BiRhTe (space group P213), temperature: 600, bands: hse06, carriers: holes, doping: 19 / strained cells' stresses (r²SCAN+rVV10) / longitudinal elastic constant supplied to AMSET 190 GPa
pyrite-type zinc diselenide (space group No. 205), temperature: 600, bands: hse06, carriers: electrons, doping: 19 / strained cells' stresses (r²SCAN+rVV10) / longitudinal elastic constant supplied to AMSET 115 GPa
Ag2MgSnSe4 (space group Pc), temperature: 300, bands: hse06, carriers: holes, doping: 19 / strained cells' stresses (r²SCAN) / longitudinal elastic constant supplied to AMSET 66 GPa
CsNa2Sn3Sb3 (space group No. 156), temperature: 600, bands: hse06, carriers: electrons, doping: 19 / strained cells' stresses (r²SCAN+rVV10) / longitudinal elastic constant supplied to AMSET 47 GPa
TlCu3S2 (space group No. 164), temperature: 900, bands: hse06, carriers: holes, doping: 19 / strained cells' stresses (r²SCAN) / longitudinal elastic constant supplied to AMSET 38 GPa
Lu2Mo4O15 (space group P21/c) / strained cells' stresses (r²SCAN) / longitudinal elastic constant supplied to AMSET 93 GPa
Te4S (space group C2), temperature: 300, bands: hse06, carriers: electrons, doping: 19 / strained cells' stresses (r²SCAN+rVV10) / longitudinal elastic constant supplied to AMSET 37 GPa
AuSbTe (space group No. 15), temperature: 300, bands: hse06, carriers: holes, doping: 19 / strained cells' stresses (r²SCAN+rVV10) / longitudinal elastic constant supplied to AMSET 72 GPa
Na6LaSb3 (space group R-3m) / strained cells' stresses (r²SCAN) / longitudinal elastic constant supplied to AMSET 57 GPa
Ca3La7Ce3N13 (space group No. 146), temperature: 600, bands: hse06, carriers: electrons, doping: 19 / strained cells' stresses (r²SCAN) / longitudinal elastic constant supplied to AMSET 193 GPa
AgCu5O3 (space group P-3m1), temperature: 600, bands: hse06, carriers: holes, doping: 19 / strained cells' stresses (r²SCAN) / longitudinal elastic constant supplied to AMSET 110 GPa
RbSn3Sb3 (space group No. 62), temperature: 900, bands: hse06, carriers: electrons, doping: 19 / strained cells' stresses (r²SCAN) / longitudinal elastic constant supplied to AMSET 31 GPa
HgZnTe2 (space group No. 122), temperature: 900, bands: hse06, carriers: holes, doping: 19 / strained cells' stresses (r²SCAN) / longitudinal elastic constant supplied to AMSET 70 GPa
Cu3AgP8 (space group No. 1), temperature: 600, bands: hse06, carriers: holes, doping: 19 / strained cells' stresses (r²SCAN) / longitudinal elastic constant supplied to AMSET 121 GPa
Bi2AsS2 (space group C2/m) / strained cells' stresses (r²SCAN+rVV10) / longitudinal elastic constant supplied to AMSET 69 GPa
TlCuHfSe3 (space group No. 63), temperature: 600, carriers: electrons, doping: 19 / strained cells' stresses (r²SCAN+rVV10) / longitudinal elastic constant supplied to AMSET 83 GPa
Sn3As4 (space group No. 215), temperature: 900, bands: hse06, carriers: holes, doping: 19 / strained cells' stresses (r²SCAN) / longitudinal elastic constant supplied to AMSET 76 GPa
CuAsTe (space group No. 15), temperature: 600, bands: hse06, carriers: electrons, doping: 19 / strained cells' stresses (r²SCAN+rVV10) / longitudinal elastic constant supplied to AMSET 57 GPa
Ge2SeS (space group No. 26), temperature: 900, bands: hse06, carriers: electrons, doping: 19 / strained cells' stresses (r²SCAN+rVV10) / longitudinal elastic constant supplied to AMSET 59 GPa
cubic magnesium germanide, temperature: 600, bands: hse06, carriers: electrons, doping: 19 / strained cells' stresses (r²SCAN) / longitudinal elastic constant supplied to AMSET 122 GPa
Ge4Se3S (space group No. 160), temperature: 600, bands: hse06, carriers: holes, doping: 19 / strained cells' stresses (r²SCAN+rVV10) / longitudinal elastic constant supplied to AMSET 62 GPa
SnTe (space group Pnma), temperature: 300, bands: hse06, carriers: holes, doping: 19 / strained cells' stresses (r²SCAN+rVV10) / longitudinal elastic constant supplied to AMSET 46 GPa
Bi2GeTe4 (space group No. 166), temperature: 600, bands: hse06, carriers: holes, doping: 19 / strained cells' stresses (r²SCAN+rVV10) / longitudinal elastic constant supplied to AMSET 62 GPa
BaGe2As2 (space group No. 105), temperature: 900, bands: hse06, carriers: holes, doping: 19 / strained cells' stresses (r²SCAN) / longitudinal elastic constant supplied to AMSET 91 GPa
NaCaHgBi (space group F-43m), temperature: 300, carriers: holes, doping: 19 / strained cells' stresses (r²SCAN+rVV10) / longitudinal elastic constant supplied to AMSET 64 GPa
Pb7Bi4Se13 (space group C2/m) / strained cells' stresses (r²SCAN+rVV10) / longitudinal elastic constant supplied to AMSET 73 GPa
zirconium dibromide (space group No. 166), temperature: 600, bands: hse06, carriers: electrons, doping: 19 / strained cells' stresses (r²SCAN+rVV10) / longitudinal elastic constant supplied to AMSET 65 GPa
bismuth copper oxyselenide (space group No. 129) / strained cells' stresses (r²SCAN) / longitudinal elastic constant supplied to AMSET 131 GPa
BaHgCdSb2 (space group No. 62), temperature: 600, bands: hse06, carriers: electrons, doping: 19 / strained cells' stresses (r²SCAN+rVV10) / longitudinal elastic constant supplied to AMSET 67 GPa
BaTlBi (space group P3m1), temperature: 300, bands: hse06, carriers: holes, doping: 19 / strained cells' stresses (r²SCAN+rVV10) / longitudinal elastic constant supplied to AMSET 51 GPa
PbS3 (space group No. 11) / strained cells' stresses (r²SCAN+rVV10) / longitudinal elastic constant supplied to AMSET 37 GPa
CdZnO2 (space group P3m1) / strained cells' stresses (r²SCAN) / longitudinal elastic constant supplied to AMSET 153 GPa